Relaxed structures from a DFT study of these cases:
- a 2-atom Mn cluster on Si(111), with one CH3 on each top Si atom
- a 3-atom Mn cluster on Si(111), with one CH3 on each top Si atom
- a 4-atom Mn cluster on Si(111), with one CH3 on each top Si atom
- a 5-atom Mn cluster on Si(111), with one CH3 on each top Si atom
- a 6-atom Mn cluster on Si(111), with one CH3 on each top Si atom

They can include metastable forms and reference structures, such as a clean host or a free molecule. Learned potentials proposed many of the starting structures, and made any amorphous part.

A slab (C9H36Mn6Si54, net moment 20 μB), relaxed in r2SCAN+rVV10 with the first 27 atoms held:
105
Lattice="11.531 0 0 -5.7655 9.9861 0 0 0 29.4" pbc="T T F"
H 1.919 1.111 2
H 5.762 1.111 2
H 9.606 1.111 2
H -0.003 4.44 2
H 3.841 4.44 2
H 7.684 4.44 2
H -1.925 7.769 2
H 1.919 7.769 2
H 5.762 7.769 2
Si 1.919 1.111 3.496
Si 5.762 1.111 3.496
Si 9.606 1.111 3.496
Si -0.003 4.44 3.496
Si 3.841 4.44 3.496
Si 7.684 4.44 3.496
Si -1.925 7.769 3.496
Si 1.919 7.769 3.496
Si 5.762 7.769 3.496
Si 3.841 0.002 4.28
Si 7.684 0.002 4.28
Si 11.528 0.002 4.28
Si 1.919 3.33 4.28
Si 5.762 3.33 4.28
Si 9.606 3.33 4.28
Si -0.003 6.659 4.28
Si 3.841 6.659 4.28
Si 7.684 6.659 4.28
Si 3.842 0 6.626
Si 7.682 0.002 6.628
Si 11.528 0.002 6.628
Si 1.918 3.328 6.629
Si 5.762 3.328 6.628
Si 9.605 3.329 6.63
Si -0.006 6.66 6.627
Si 3.838 6.66 6.628
Si 7.684 6.66 6.628
Si -0.004 2.22 7.416
Si 3.84 2.217 7.41
Si 7.684 2.22 7.414
Si -1.926 5.549 7.412
Si 1.914 5.548 7.405
Si 5.761 5.549 7.402
Si -3.845 8.88 7.409
Si -0.004 8.877 7.414
Si 3.838 8.88 7.407
Si 5.762 5.551 9.749
Si -0.006 2.219 9.768
Si 3.838 2.21 9.759
Si 7.682 2.216 9.765
Si 1.908 5.548 9.753
Si -1.925 5.551 9.762
Si -3.845 8.881 9.757
Si -0.009 8.879 9.766
Si 3.836 8.882 9.755
Si 3.836 4.437 10.515
Si 7.681 4.439 10.538
Si 1.917 7.766 10.539
Si 5.76 7.771 10.528
Si 1.915 1.11 10.56
Si 5.761 1.11 10.562
Si 9.604 1.11 10.56
Si -0.008 4.438 10.559
Si -1.929 7.767 10.557
C 3.824 4.432 12.43
C 5.775 7.784 12.432
C 1.923 1.115 12.467
C 5.771 1.097 12.467
C 9.606 1.104 12.468
C -0.017 4.443 12.465
C 7.661 4.456 12.451
C 1.937 7.748 12.451
C -1.929 7.765 12.466
H 3.176 3.631 12.797
H 7.038 3.643 12.836
H 4.837 4.27 12.817
H 3.456 5.389 12.811
H 7.253 5.404 12.813
H 1.348 6.913 12.837
H 2.964 7.646 12.815
H 6.799 7.702 12.81
H 5.353 8.715 12.82
H 1.312 0.304 12.869
H 5.152 0.287 12.857
H 9.02 0.272 12.864
H 2.936 0.992 12.856
H 6.783 0.956 12.851
H 10.624 1.01 12.855
H 5.391 2.034 12.882
H 9.182 2.028 12.868
H 1.527 2.054 12.86
H -0.625 3.624 12.854
H 0.99 4.329 12.871
H 8.667 4.339 12.86
H -0.427 5.377 12.854
H -2.53 6.942 12.86
H 5.201 6.96 12.862
H -0.917 7.654 12.86
H -2.339 8.697 12.861
H 1.528 8.673 12.863
Mn 4.098 4.426 15.311
Mn 6.734 4.671 15.52
Mn 2.757 7.201 15.598
Mn -4.24 7.59 15.737
Mn 4.682 9.036 15.786
Mn 5.11 6.542 16.224

A slab (C9H36Mn6Si54, net moment 12 μB), relaxed in r2SCAN+rVV10 with the first 27 atoms held:
105
Lattice="11.531 0 0 -5.7655 9.9861 0 0 0 29.4" pbc="T T F"
H 1.919 1.111 2
H 5.762 1.111 2
H 9.606 1.111 2
H -0.003 4.44 2
H 3.841 4.44 2
H 7.684 4.44 2
H -1.925 7.769 2
H 1.919 7.769 2
H 5.762 7.769 2
Si 1.919 1.111 3.496
Si 5.762 1.111 3.496
Si 9.606 1.111 3.496
Si -0.003 4.44 3.496
Si 3.841 4.44 3.496
Si 7.684 4.44 3.496
Si -1.925 7.769 3.496
Si 1.919 7.769 3.496
Si 5.762 7.769 3.496
Si 3.841 0.002 4.28
Si 7.684 0.002 4.28
Si 11.528 0.002 4.28
Si 1.919 3.33 4.28
Si 5.762 3.33 4.28
Si 9.606 3.33 4.28
Si -0.003 6.659 4.28
Si 3.841 6.659 4.28
Si 7.684 6.659 4.28
Si 3.84 0.003 6.63
Si 7.684 0.002 6.63
Si 1.92 3.331 6.628
Si 5.761 3.331 6.63
Si 9.604 3.329 6.628
Si -0.004 6.662 6.628
Si 3.843 6.663 6.626
Si 7.68 6.662 6.627
Si 5.763 9.985 6.627
Si -0.003 2.217 7.404
Si 3.84 2.221 7.416
Si 7.682 2.221 7.414
Si -1.93 5.552 7.403
Si 1.922 5.554 7.403
Si 5.761 5.55 7.414
Si -3.846 8.879 7.417
Si -0.004 8.88 7.415
Si 3.841 8.88 7.415
Si -1.943 5.558 9.749
Si 1.931 5.561 9.749
Si -0.003 2.205 9.751
Si 3.841 2.221 9.767
Si 7.681 2.221 9.764
Si 5.759 5.551 9.765
Si -3.849 8.876 9.769
Si -0.005 8.88 9.766
Si 3.84 8.88 9.766
Si -0.005 4.443 10.47
Si 1.922 1.109 10.559
Si 5.761 1.112 10.56
Si 9.602 1.113 10.557
Si 3.839 4.439 10.557
Si 7.678 4.438 10.555
Si -1.925 7.77 10.56
Si 1.917 7.774 10.558
Si 5.76 7.769 10.56
C 0.007 4.443 12.392
C 1.921 1.111 12.465
C 5.759 1.113 12.466
C 9.608 1.125 12.462
C 7.672 4.439 12.46
C 3.832 4.455 12.463
C -1.915 7.749 12.467
C 1.931 7.784 12.463
C 5.764 7.769 12.466
H -0.617 3.61 12.745
H 1.045 4.315 12.727
H 7.065 3.619 12.847
H -0.399 5.399 12.751
H 3.423 5.392 12.845
H 2.948 7.682 12.846
H 1.523 8.721 12.849
H 1.297 0.308 12.864
H 5.17 0.282 12.857
H 8.988 0.321 12.862
H 2.93 0.978 12.861
H 6.772 1.02 12.86
H 10.617 0.995 12.859
H 5.331 2.039 12.856
H 1.538 2.053 12.864
H 9.221 2.068 12.854
H 3.229 3.643 12.876
H 4.844 4.348 12.859
H 8.678 4.326 12.87
H 7.264 5.372 12.853
H -2.501 6.915 12.858
H 1.337 6.971 12.885
H 5.158 6.952 12.86
H -0.898 7.65 12.854
H 6.777 7.65 12.854
H -2.335 8.672 12.871
H 5.362 8.704 12.858
Mn 0.05 4.38 14.81
Mn 1.109 2.466 16.132
Mn -1.875 3.468 16.221
Mn 2.019 5.169 16.229
Mn -0.968 6.175 16.314
Mn 0.092 4.262 17.682

A slab (C9H36Mn6Si54, net moment 26 μB), relaxed in r2SCAN+rVV10 with the first 27 atoms held:
105
Lattice="11.531 0 0 -5.7655 9.9861 0 0 0 29.4" pbc="T T F"
H 1.919 1.111 2
H 5.762 1.111 2
H 9.606 1.111 2
H -0.003 4.44 2
H 3.841 4.44 2
H 7.684 4.44 2
H -1.925 7.769 2
H 1.919 7.769 2
H 5.762 7.769 2
Si 1.919 1.111 3.496
Si 5.762 1.111 3.496
Si 9.606 1.111 3.496
Si -0.003 4.44 3.496
Si 3.841 4.44 3.496
Si 7.684 4.44 3.496
Si -1.925 7.769 3.496
Si 1.919 7.769 3.496
Si 5.762 7.769 3.496
Si 3.841 0.002 4.28
Si 7.684 0.002 4.28
Si 11.528 0.002 4.28
Si 1.919 3.33 4.28
Si 5.762 3.33 4.28
Si 9.606 3.33 4.28
Si -0.003 6.659 4.28
Si 3.841 6.659 4.28
Si 7.684 6.659 4.28
Si 7.682 0.002 6.631
Si 11.526 0.003 6.631
Si 1.915 3.331 6.63
Si 5.762 3.329 6.63
Si 9.604 3.331 6.631
Si -3.845 6.661 6.629
Si -0.007 6.662 6.629
Si 3.84 6.662 6.63
Si -1.928 9.984 6.628
Si -0.006 2.222 7.416
Si 3.837 2.216 7.402
Si 7.683 2.221 7.415
Si -1.926 5.55 7.416
Si 1.914 5.553 7.405
Si 5.765 5.552 7.403
Si -3.85 8.879 7.416
Si -0.006 8.88 7.414
Si 3.839 8.88 7.414
Si 3.837 2.205 9.75
Si -0.006 2.223 9.769
Si 7.683 2.223 9.768
Si -1.925 5.552 9.769
Si 1.905 5.561 9.754
Si 5.775 5.559 9.752
Si -3.85 8.879 9.77
Si -0.006 8.88 9.767
Si 3.838 8.882 9.766
Si 3.84 4.439 10.473
Si 1.913 1.112 10.559
Si 5.762 1.113 10.557
Si 9.604 1.113 10.559
Si -0.005 4.441 10.559
Si 7.684 4.44 10.558
Si -1.927 7.771 10.559
Si 1.916 7.776 10.556
Si 5.756 7.772 10.558
C 3.842 4.426 12.395
C 1.908 1.104 12.464
C 5.747 1.123 12.463
C 9.6 1.115 12.464
C 7.684 4.445 12.464
C 0.006 4.451 12.466
C -1.934 7.769 12.464
C 1.899 7.789 12.46
C 5.74 7.756 12.464
H 4.47 3.596 12.742
H 2.809 4.293 12.742
H 0.894 0.973 12.847
H 4.243 5.385 12.752
H 0.882 7.677 12.842
H 4.722 7.653 12.848
H 2.297 8.729 12.847
H 2.52 0.289 12.855
H 6.344 0.303 12.865
H 10.199 0.291 12.858
H 4.732 1.014 12.85
H 8.586 1.006 12.853
H 2.294 2.037 12.88
H 10.012 2.046 12.858
H 6.157 2.054 12.86
H 0.599 3.627 12.87
H 8.298 3.632 12.856
H 6.677 4.322 12.869
H -1.006 4.353 12.862
H 0.427 5.381 12.853
H 8.082 5.383 12.855
H 6.329 6.929 12.865
H -1.323 6.955 12.859
H 2.496 6.982 12.892
H -2.947 7.645 12.85
H -1.537 8.706 12.86
H 6.152 8.682 12.869
Mn 3.772 4.514 14.827
Mn 1.748 5.257 16.266
Mn 3.944 6.637 16.303
Mn 3.078 3.115 16.882
Mn 5.279 4.497 16.92
Mn 3.23 5.269 18.563

A slab (C9H36Mn6Si54, net moment 8 μB), relaxed in r2SCAN+rVV10 with the first 27 atoms held:
105
Lattice="11.531 0 0 -5.7655 9.9861 0 0 0 29.4" pbc="T T F"
H 1.919 1.111 2
H 5.762 1.111 2
H 9.606 1.111 2
H -0.003 4.44 2
H 3.841 4.44 2
H 7.684 4.44 2
H -1.925 7.769 2
H 1.919 7.769 2
H 5.762 7.769 2
Si 1.919 1.111 3.496
Si 5.762 1.111 3.496
Si 9.606 1.111 3.496
Si -0.003 4.44 3.496
Si 3.841 4.44 3.496
Si 7.684 4.44 3.496
Si -1.925 7.769 3.496
Si 1.919 7.769 3.496
Si 5.762 7.769 3.496
Si 3.841 0.002 4.28
Si 7.684 0.002 4.28
Si 11.528 0.002 4.28
Si 1.919 3.33 4.28
Si 5.762 3.33 4.28
Si 9.606 3.33 4.28
Si -0.003 6.659 4.28
Si 3.841 6.659 4.28
Si 7.684 6.659 4.28
Si 3.839 0.006 6.628
Si -1.923 3.335 6.625
Si 1.914 3.333 6.628
Si 5.767 3.328 6.624
Si -3.838 6.659 6.63
Si -0.001 6.664 6.63
Si 3.843 6.652 6.629
Si 1.915 9.983 6.627
Si 5.762 9.982 6.631
Si -0.008 2.217 7.405
Si 3.84 2.229 7.405
Si 7.69 2.217 7.4
Si 5.771 5.545 7.406
Si -1.917 5.552 7.422
Si 1.918 5.55 7.417
Si -3.842 8.876 7.417
Si -0.011 8.883 7.421
Si 3.836 8.871 7.41
Si -0.022 2.229 9.75
Si 7.679 2.216 9.743
Si 3.837 2.234 9.75
Si 5.763 5.541 9.754
Si -1.929 5.562 9.776
Si 1.913 5.551 9.769
Si -3.85 8.886 9.771
Si -0.044 8.871 9.774
Si 3.808 8.883 9.76
Si 1.908 1.132 10.52
Si 5.755 1.12 10.534
Si 7.694 4.428 10.543
Si 5.742 7.772 10.5
Si 9.595 1.108 10.551
Si -0.004 4.436 10.563
Si 3.843 4.45 10.557
Si -1.959 7.763 10.624
Si 1.885 7.77 10.558
C 1.957 1.161 12.416
C 5.775 1.228 12.437
C 7.832 4.35 12.436
C 5.806 7.706 12.411
C 9.588 1.018 12.454
C 0.101 4.31 12.464
C 3.919 4.508 12.464
C -1.831 7.691 12.53
C 1.829 7.765 12.464
H 8.841 4.032 12.703
H -1.421 6.689 12.714
H 6.53 6.922 12.682
H -0.984 8.393 12.687
H 8.951 0.199 12.793
H 2.884 0.712 12.786
H 10.593 0.832 12.838
H 6.772 1.016 12.832
H 1.897 2.176 12.808
H 5.489 2.233 12.756
H -0.459 3.45 12.834
H 1.143 4.182 12.762
H 4.956 4.541 12.807
H 3.417 5.4 12.844
H 1.16 6.978 12.82
H 1.453 8.716 12.85
H 6.071 8.682 12.842
H 5.067 0.532 12.898
H 1.127 0.604 12.856
H 9.223 1.938 12.91
H 3.446 3.639 12.923
H 7.131 3.641 12.878
H 7.678 5.314 12.924
H 4.871 7.401 12.879
H 2.809 7.595 12.911
H -0.272 5.197 12.977
Mn -3.499 7.932 13.841
Mn -1.184 8.291 14.786
H 7.571 6.473 14.881
Mn -2.998 9.908 15.702
Mn 5.419 0.61 15.804
Mn -3.228 7.245 16.331
Mn -1.202 8.562 17.295

A slab (C9H36Mn6Si54, net moment 7.5 μB), relaxed in r2SCAN+rVV10 with the first 27 atoms held:
105
Lattice="11.531 0 0 -5.7655 9.9861 0 0 0 29.4" pbc="T T F"
H 1.919 1.111 2
H 5.762 1.111 2
H 9.606 1.111 2
H -0.003 4.44 2
H 3.841 4.44 2
H 7.684 4.44 2
H -1.925 7.769 2
H 1.919 7.769 2
H 5.762 7.769 2
Si 1.919 1.111 3.496
Si 5.762 1.111 3.496
Si 9.606 1.111 3.496
Si -0.003 4.44 3.496
Si 3.841 4.44 3.496
Si 7.684 4.44 3.496
Si -1.925 7.769 3.496
Si 1.919 7.769 3.496
Si 5.762 7.769 3.496
Si 3.841 0.002 4.28
Si 7.684 0.002 4.28
Si 11.528 0.002 4.28
Si 1.919 3.33 4.28
Si 5.762 3.33 4.28
Si 9.606 3.33 4.28
Si -0.003 6.659 4.28
Si 3.841 6.659 4.28
Si 7.684 6.659 4.28
Si 3.824 0.016 6.601
Si 7.685 0.025 6.609
Si -1.912 3.321 6.648
Si 1.868 3.324 6.638
Si 5.799 3.316 6.628
Si -3.823 6.666 6.635
Si 0 6.677 6.624
Si 3.833 6.666 6.619
Si 11.496 -0.001 6.651
Si 3.827 2.244 7.334
Si 5.77 5.543 7.343
Si 1.949 5.533 7.412
Si -3.846 8.897 7.381
Si 3.791 8.874 7.415
Si -0.013 8.952 7.393
Si -0.032 2.194 7.512
Si 7.721 2.215 7.487
Si -1.932 5.527 7.45
Mn 0.002 6.721 9.06
Si 3.766 2.238 9.657
Si 5.85 5.414 9.659
Si -3.657 8.949 9.707
Si 0.135 9.045 9.713
Si 3.433 8.954 9.717
Si -1.949 5.484 9.832
Si 2.038 5.604 9.756
Si -0.104 2.178 9.914
Si 7.788 2.174 9.876
Si 3.873 4.381 10.547
Si -1.761 7.79 10.516
Si 1.937 1.146 10.641
Si 5.651 1.323 10.605
Si 7.683 4.371 10.631
Si 0.107 4.461 10.578
Si 6.435 7.426 10.67
Mn 4.114 6.875 10.847
Mn 5.551 9.654 10.763
Mn 1.662 7.632 10.949
Mn 7.56 0.096 11.084
Si 9.611 1.321 11.374
Mn 3.54 8.94 12.239
C -1.824 7.785 12.411
C 2.104 1.122 12.541
C 5.47 1.52 12.511
C 3.791 4.53 12.455
C 7.482 4.594 12.508
C 0.328 4.664 12.466
H 5.005 2.477 12.735
H 6.655 5.282 12.69
H 1.066 5.447 12.655
H 3.462 5.538 12.743
H -2.854 7.639 12.74
Si 5.638 8.065 12.703
H -1.216 6.976 12.817
H -1.455 8.722 12.83
H 2.574 0.19 12.856
H 4.839 0.739 12.935
H 2.7 1.952 12.917
H -1.853 3.406 12.882
H 0.702 3.741 12.912
H 3.052 3.84 12.861
H 4.751 4.364 12.939
H 0.967 7.768 12.915
H 1.115 1.153 13.002
H 6.434 1.503 13.025
C 9.76 2.331 12.986
H 7.278 3.647 13.006
H -0.589 4.934 12.988
H 8.372 5.034 12.96
C 1.536 8.722 12.985
H 0.79 9.442 13.32
H -0.819 2.1 13.468
H 8.964 1.993 13.656
H 2.182 8.548 13.871
C 6.546 7.755 14.347
H 7.084 6.807 14.367
H -4.273 8.559 14.549
H 5.812 7.75 15.156

A slab (C9H36Mn6Si54, net moment 19.5 μB), relaxed in r2SCAN+rVV10 with the first 27 atoms held:
105
Lattice="11.531 0 0 -5.7655 9.9861 0 0 0 29.4" pbc="T T F"
H 1.919 1.111 2
H 5.762 1.111 2
H 9.606 1.111 2
H -0.003 4.44 2
H 3.841 4.44 2
H 7.684 4.44 2
H -1.925 7.769 2
H 1.919 7.769 2
H 5.762 7.769 2
Si 1.919 1.111 3.496
Si 5.762 1.111 3.496
Si 9.606 1.111 3.496
Si -0.003 4.44 3.496
Si 3.841 4.44 3.496
Si 7.684 4.44 3.496
Si -1.925 7.769 3.496
Si 1.919 7.769 3.496
Si 5.762 7.769 3.496
Si 3.841 0.002 4.28
Si 7.684 0.002 4.28
Si 11.528 0.002 4.28
Si 1.919 3.33 4.28
Si 5.762 3.33 4.28
Si 9.606 3.33 4.28
Si -0.003 6.659 4.28
Si 3.841 6.659 4.28
Si 7.684 6.659 4.28
Si 7.646 0.016 6.648
Si 1.916 3.311 6.595
Si 5.749 3.344 6.629
Si 9.597 3.299 6.592
Si 0.021 6.73 6.605
Si -1.902 9.983 6.645
Si 5.761 9.953 6.646
Si -3.829 6.676 6.659
Si 3.847 6.695 6.657
Si -1.85 5.514 7.318
Si 1.901 5.529 7.341
Si -0.009 2.2 7.359
Si 3.829 2.225 7.394
Si 7.667 2.246 7.416
Si 5.771 5.558 7.432
Si -3.816 8.897 7.482
Si -0.006 8.905 7.55
Si 3.795 8.923 7.484
Mn -3.188 6.509 9.441
Si -1.102 5.148 9.504
Mn 3.309 6.651 9.515
Si 1.287 5.226 9.565
Si -0.042 2.236 9.666
Si 3.786 2.227 9.73
Si 7.618 2.278 9.761
Si 5.655 5.589 9.792
Si -3.816 8.922 9.866
Si 3.744 9.028 9.874
Si -0.043 8.904 9.971
Si 1.846 1.185 10.535
Si 3.629 4.424 10.51
Si 5.709 1.177 10.586
Si 9.578 1.274 10.566
Si 7.528 4.458 10.622
Si 5.71 7.845 10.574
Mn 0.007 6.782 10.851
Si -1.996 7.923 11.237
Si 1.941 8.027 11.239
Mn 0.074 3.99 11.281
Mn -2.059 5.514 11.556
Mn 2.042 5.668 11.753
C 1.771 1.414 12.424
C 9.679 1.522 12.447
C 5.71 1.47 12.461
C 3.748 4.394 12.48
C 5.72 7.716 12.469
H 9.959 2.566 12.642
C 7.668 4.483 12.561
H 1.484 2.45 12.653
H 5.673 2.542 12.653
H 4.745 4.76 12.728
H 3.65 3.363 12.814
H 4.847 7.161 12.817
H 6.626 7.217 12.812
H 1.024 0.764 12.88
H 10.44 0.892 12.907
H 4.851 1.01 12.947
H 6.613 1.079 12.927
H 2.727 1.222 12.908
H 8.731 1.332 12.949
H 7.645 3.466 12.95
Si -0.078 5.745 12.926
H 5.691 8.706 12.929
H 6.849 5.051 13
C -2.456 8.567 12.975
C 2.373 8.682 12.985
H -3.403 9.09 13.048
H 8.599 4.9 13.083
H 3.334 9.18 13.066
H 3.063 4.95 13.184
H -1.66 9.202 13.367
H 1.59 9.341 13.363
H -2.499 7.688 13.624
H 2.385 7.809 13.645
C -0.167 6.226 14.765
H 0.063 7.287 14.89
H -1.163 6.046 15.178
H 0.549 5.65 15.355

A slab (C9H36Mn6Si54), relaxed in PBEsol with the first 27 atoms held:
105
Lattice="11.531 0 0 -5.7655 9.9861 0 0 0 29.4" pbc="T T F"
H 1.919 1.111 2
H 5.762 1.111 2
H 9.606 1.111 2
H -0.003 4.44 2
H 3.841 4.44 2
H 7.684 4.44 2
H -1.925 7.769 2
H 1.919 7.769 2
H 5.762 7.769 2
Si 1.919 1.111 3.496
Si 5.762 1.111 3.496
Si 9.606 1.111 3.496
Si -0.003 4.44 3.496
Si 3.841 4.44 3.496
Si 7.684 4.44 3.496
Si -1.925 7.769 3.496
Si 1.919 7.769 3.496
Si 5.762 7.769 3.496
Si 3.841 0.002 4.28
Si 7.684 0.002 4.28
Si 11.528 0.002 4.28
Si 1.919 3.33 4.28
Si 5.762 3.33 4.28
Si 9.606 3.33 4.28
Si -0.003 6.659 4.28
Si 3.841 6.659 4.28
Si 7.684 6.659 4.28
Si 3.842 0.002 6.623
Si 7.683 0.003 6.621
Si 11.527 0.003 6.625
Si -1.923 3.332 6.626
Si 1.918 3.33 6.625
Si 5.762 3.329 6.626
Si -0.004 6.661 6.624
Si 3.839 6.657 6.626
Si 7.683 6.659 6.627
Si -0.003 2.221 7.408
Si 3.84 2.219 7.405
Si 7.686 2.221 7.404
Si 1.915 5.549 7.405
Si 5.761 5.547 7.41
Si -1.925 5.552 7.408
Si -3.846 8.88 7.402
Si -0.001 8.88 7.404
Si 3.837 8.878 7.4
Si 3.839 2.214 9.75
Si -3.835 8.885 9.749
Si 3.827 8.882 9.746
Si -0.002 2.22 9.756
Si 7.686 2.207 9.75
Si 1.915 5.548 9.751
Si 5.756 5.534 9.76
Si -1.92 5.55 9.756
Si 0.005 8.878 9.75
Si 5.761 1.11 10.545
Si -0.003 4.437 10.548
Si 3.827 4.429 10.542
Si 7.691 4.427 10.524
Si -1.917 7.772 10.538
Si 5.761 7.772 10.494
Si 1.918 1.113 10.553
Si 9.611 1.109 10.55
Si 1.918 7.762 10.554
C 5.782 1.137 12.448
C 3.786 4.418 12.443
C 7.697 4.453 12.442
C -1.9 7.834 12.441
C 5.716 7.816 12.409
C 1.927 1.126 12.458
C 9.612 1.099 12.455
C -0.02 4.44 12.453
C 1.89 7.764 12.456
H 2.954 1.032 12.845
H 6.801 0.978 12.832
H 1.509 2.07 12.842
H 5.421 2.105 12.831
H -0.636 3.613 12.84
H 3.155 3.595 12.815
H 6.983 3.714 12.844
H 8.706 4.245 12.837
H -0.432 5.383 12.844
H 3.379 5.363 12.842
H 7.397 5.479 12.763
H 5.086 6.949 12.766
H 1.215 6.978 12.83
H -0.893 7.634 12.838
H 6.771 7.718 12.801
H 1.529 8.73 12.841
H -2.208 8.837 12.783
H 5.268 8.768 12.76
H 1.332 0.301 12.885
H 5.137 0.349 12.865
H 8.985 0.284 12.851
H 10.63 0.962 12.855
H 9.221 2.048 12.854
H 0.997 4.321 12.858
H 4.79 4.299 12.884
H -2.597 7.109 12.901
H 2.884 7.579 12.898
Mn 5.844 7.421 14.554
Mn 7.077 5.386 14.914
Mn -3.532 7.952 15.525
Mn 4.548 6.083 15.782
Mn 5.434 8.658 16.342
Mn 6.648 6.645 16.685

A slab (C9H36Mn6Si54, net moment 6 μB), relaxed in rev-vdW-DF2 with the first 27 atoms held:
105
Lattice="11.531 0 0 -5.7655 9.9861 0 0 0 29.4" pbc="T T F"
H 1.919 1.111 2
H 5.762 1.111 2
H 9.606 1.111 2
H -0.003 4.44 2
H 3.841 4.44 2
H 7.684 4.44 2
H -1.925 7.769 2
H 1.919 7.769 2
H 5.762 7.769 2
Si 1.919 1.111 3.496
Si 5.762 1.111 3.496
Si 9.606 1.111 3.496
Si -0.003 4.44 3.496
Si 3.841 4.44 3.496
Si 7.684 4.44 3.496
Si -1.925 7.769 3.496
Si 1.919 7.769 3.496
Si 5.762 7.769 3.496
Si 3.841 0.002 4.28
Si 7.684 0.002 4.28
Si 11.528 0.002 4.28
Si 1.919 3.33 4.28
Si 5.762 3.33 4.28
Si 9.606 3.33 4.28
Si -0.003 6.659 4.28
Si 3.841 6.659 4.28
Si 7.684 6.659 4.28
Si 3.842 0.001 6.635
Si 7.682 0.002 6.635
Si 11.528 0.002 6.637
Si 1.918 3.329 6.637
Si 5.762 3.329 6.636
Si 9.606 3.33 6.637
Si -0.004 6.66 6.636
Si 3.839 6.659 6.636
Si 7.685 6.659 6.636
Si -0.003 2.22 7.431
Si 3.841 2.219 7.429
Si 7.684 2.22 7.43
Si -1.924 5.55 7.43
Si 1.916 5.549 7.427
Si 5.762 5.549 7.423
Si -3.845 8.88 7.426
Si -0.003 8.878 7.432
Si 3.838 8.88 7.425
Si -0.002 2.22 9.79
Si 3.84 2.215 9.786
Si 7.684 2.217 9.788
Si -1.923 5.55 9.787
Si 1.915 5.549 9.783
Si 5.762 5.546 9.777
Si -3.844 8.879 9.781
Si -0.004 8.877 9.79
Si 3.837 8.878 9.78
Si 1.918 1.108 10.587
Si 5.762 1.11 10.587
Si 9.607 1.109 10.583
Si -0.003 4.438 10.587
Si 3.838 4.438 10.566
Si 7.684 4.439 10.572
Si -1.926 7.768 10.585
Si 1.919 7.767 10.581
Si 5.762 7.768 10.559
C 1.922 1.112 12.503
C 5.766 1.112 12.503
C 9.606 1.11 12.501
C -0.008 4.44 12.504
C 3.833 4.441 12.486
C 7.67 4.454 12.492
C -1.931 7.774 12.501
C 1.924 7.76 12.499
C 5.765 7.783 12.47
H 5.372 8.742 12.844
H 1.302 0.297 12.905
H 5.131 0.307 12.9
H 8.992 0.289 12.898
H 2.941 0.98 12.896
H 6.782 0.965 12.897
H 10.627 0.988 12.893
H 1.529 2.06 12.896
H 5.386 2.066 12.899
H 9.205 2.054 12.896
H -0.641 3.63 12.895
H 3.203 3.628 12.876
H 7.033 3.649 12.888
H 1.006 4.299 12.905
H 4.853 4.306 12.88
H 8.683 4.321 12.9
H -0.397 5.391 12.897
H 3.445 5.395 12.875
H 7.275 5.414 12.862
H 1.299 6.943 12.891
H -2.563 6.967 12.899
H 5.144 6.979 12.895
H -0.915 7.636 12.9
H 2.943 7.623 12.893
H 6.781 7.662 12.873
H -2.322 8.725 12.888
H 1.534 8.707 12.9
Mn 6.794 5.295 15.617
Mn 4.229 4.866 15.655
Mn 5.135 8.861 15.716
Mn 3.157 7.175 15.914
Mn -4.122 7.782 16.199
Mn 5.288 6.801 16.512

A slab (C9H36Mn6Si54, net moment 4 μB), relaxed in PBEsol with the first 27 atoms held:
105
Lattice="11.531 0 0 -5.7655 9.9861 0 0 0 29.4" pbc="T T F"
H 1.919 1.111 2
H 5.762 1.111 2
H 9.606 1.111 2
H -0.003 4.44 2
H 3.841 4.44 2
H 7.684 4.44 2
H -1.925 7.769 2
H 1.919 7.769 2
H 5.762 7.769 2
Si 1.919 1.111 3.496
Si 5.762 1.111 3.496
Si 9.606 1.111 3.496
Si -0.003 4.44 3.496
Si 3.841 4.44 3.496
Si 7.684 4.44 3.496
Si -1.925 7.769 3.496
Si 1.919 7.769 3.496
Si 5.762 7.769 3.496
Si 3.841 0.002 4.28
Si 7.684 0.002 4.28
Si 11.528 0.002 4.28
Si 1.919 3.33 4.28
Si 5.762 3.33 4.28
Si 9.606 3.33 4.28
Si -0.003 6.659 4.28
Si 3.841 6.659 4.28
Si 7.684 6.659 4.28
Si 3.841 0.002 6.626
Si 7.684 0.002 6.626
Si 1.921 3.331 6.626
Si 5.762 3.33 6.625
Si 9.606 3.328 6.626
Si -0.004 6.661 6.626
Si 3.843 6.662 6.623
Si 7.683 6.66 6.624
Si 5.764 9.984 6.623
Si -0.001 2.216 7.399
Si 3.841 2.221 7.409
Si 7.683 2.221 7.408
Si -1.927 5.549 7.404
Si 5.762 5.55 7.406
Si 1.922 5.553 7.4
Si -3.845 8.878 7.407
Si -0.003 8.879 7.409
Si 3.841 8.879 7.407
Si -0.003 2.199 9.745
Si 1.938 5.562 9.747
Si 3.842 2.22 9.758
Si 7.684 2.221 9.754
Si -1.943 5.559 9.753
Si 5.765 5.552 9.753
Si -3.847 8.878 9.754
Si -0.002 8.88 9.757
Si 3.841 8.878 9.753
Si 5.763 1.112 10.548
Si 9.6 1.109 10.549
Si 0.001 4.439 10.463
Si 3.847 4.439 10.546
Si -1.924 7.775 10.549
Si 5.762 7.77 10.544
Si 1.924 1.109 10.55
Si 7.679 4.436 10.552
Si 1.919 7.776 10.553
C 0.03 4.401 12.38
C 3.848 4.456 12.45
C 5.762 7.773 12.448
C 1.932 1.08 12.455
C 5.761 1.114 12.452
C 9.6 1.117 12.453
C 7.647 4.442 12.455
C -1.928 7.76 12.453
C 1.938 7.8 12.456
H -0.603 3.538 12.739
H 1.094 4.261 12.722
H 1.29 0.27 12.835
H 5.139 0.294 12.845
H 8.954 0.315 12.845
H 2.954 0.911 12.833
H 6.78 0.985 12.847
H 5.361 2.062 12.844
H 9.226 2.075 12.85
H 7.006 3.627 12.829
H 4.867 4.318 12.845
H -0.384 5.373 12.792
H 3.464 5.416 12.833
H 7.241 5.393 12.836
H -2.58 6.961 12.839
H 5.117 6.972 12.842
H 6.778 7.616 12.842
H 2.965 7.68 12.835
H 5.389 8.733 12.839
H 1.551 8.761 12.831
H 10.612 0.964 12.86
H 1.568 2.026 12.893
H 3.214 3.66 12.872
H 8.649 4.313 12.9
H 1.321 7.001 12.903
H -0.918 7.584 12.858
H -2.291 8.72 12.853
Mn 0.032 4.377 14.457
Mn -0.86 5.915 15.702
Mn -1.621 3.534 15.824
Mn 0.843 2.887 15.853
Mn 1.559 5.325 15.888
Mn -0.004 4.323 17.363
